{"compound": "Mg3SiTe(10-11)", "space_group": "P63mc", "method": "r2SCAN+rVV10", "specific surface energy [J/m2]": 0.68}
{"compound": "BaAg2GeSeS3(0 0 1)", "space_group": "Cm", "method": "r2SCAN", "specific surface energy [J/m2]": 0.34}
{"compound": "Ta3Ir12Ge2(0 1 0)", "space_group": "C222", "method": "r2SCAN", "specific surface energy [J/m2]": 0.75}
{"compound": "Pt3Ga2GeSi3(0 3 1)", "space_group": "Imm2", "method": "r2SCAN", "specific surface energy [J/m2]": 0.95}
{"compound": "Zr3C2Sb", "space_group": "P63/mmc", "system": "(0001) surface", "method": "r2SCAN", "specific surface energy [J/m2]": 1.49}
{"compound": "ordered Hf1.5Zr0.5N(1 0 0)", "space_group": "C2/m", "method": "r2SCAN", "specific surface energy [J/m2]": 2.31}
{"compound": "Pb2AlNbO6", "space_group": "Fm-3m", "system": "(11-20) surface", "method": "r2SCAN", "specific surface energy [J/m2]": 0.90}
{"compound": "Ba2TiO3(O2)", "space_group": "P212121", "system": "(0 1 0) surface", "method": "r2SCAN", "specific surface energy [J/m2]": 0.66}
{"compound": "TiTc2Al", "space_group": "Fm-3m", "system": "(311) surface", "method": "r2SCAN", "specific surface energy [J/m2]": 2.24}
{"compound": "La6Cu7Sb8(21-31)", "space_group": "R3", "method": "r2SCAN", "specific surface energy [J/m2]": 0.89}
{"compound": "Sr5Cu12SnSi6Se24(1 1 -1)", "space_group": "C2", "method": "r2SCAN", "specific surface energy [J/m2]": 0.33}
{"compound": "Ag3Ge5P6", "space_group": "I-43m", "system": "(211) surface", "method": "r2SCAN", "remark": "may be polar", "specific surface energy [J/m2]": 0.89}
{"compound": "I-copper(I) tetrathiomolybdate(0 0 1)", "space_group": "I-42m", "method": "r2SCAN+rVV10", "specific surface energy [J/m2]": 0.17}
{"compound": "gadolinium monoxide (GdO)", "space_group": "P3m1", "system": "(0001) surface", "method": "r2SCAN+rVV10", "specific surface energy [J/m2]": 0.57}
{"compound": "magnesium aluminate (MgAl2O4)", "space_group": "P4122", "system": "(1 1 0) surface", "method": "r2SCAN", "remark": "may be polar", "specific surface energy [J/m2]": 2.79, "observed": "MgAl2O4 (spinel, Fd-3m): mean surface energy 1.8 J/m² (surface enthalpy, derived indirectly, oxide melt solution calorimetry)"}
{"compound": "Ag3TaTe4(0 0 1)", "space_group": "I-42m", "method": "r2SCAN", "remark": "may be polar", "specific surface energy [J/m2]": 0.64}